{"compound": "B5CLa", "space_group": "P4mm", "method": "PET-MAD-S 1.6 (machine-learned potential)", "bulk elastic modulus [GPa]": 173}
{"compound": "B2 MnPd", "space_group": "Pm-3m", "system": "Mn_Pd^0, 32-atom host supercell", "method": "PBE", "average displacement of first-nearest-neighbor atoms away from the defect site [Å]": 0.007, "maximum host-atom displacement [Å]": 0.047}
{"compound": "Ge2STe", "space_group": "Cm", "system": "(010) surface, 8.0 Å film", "method": "PBE0@PBE", "calculated minimum direct energy gap [eV]": 1.878}
{"compound": "InGaAlN3", "space_group": "P3m1", "system": "neutral Ga vacancy (site 1 of 2), 36-atom cell, from the pure elements", "method": "LDA", "remark": "doubtful: it includes the strain energy of another functional's geometry", "formation enthalpy [eV]": 7.58}
{"compound": "lithium hexafluorotitanate", "space_group": "P42/mnm", "system": "v_F^0 (site 2 of 2), 36-atom host supercell", "method": "RPBE", "total spin magnetic moment of the cell [μB]": 1, "largest local spin magnetic moment μ_spin [μB]": 0.418}
{"compound": "β-brass (CuZn)", "space_group": "Pm-3m", "system": "Li substituting for Zn, 6.25% Li", "method": "PBEsol", "DOS within ~0.4 eV of E_F [states/eV per atom]": 0.259}
{"compound": "In2S2Te", "space_group": "C2", "method": "PET-OMat-S (machine-learned potential)", "ΔE_f [eV/atom]": -0.37}
{"compound": "Br2CrGaS2", "space_group": "Pmm2", "system": "nanosheet, 1 monolayer", "method": "HSE06", "remark": "doubtful", "ionization potential (IP) [eV]": 6.79}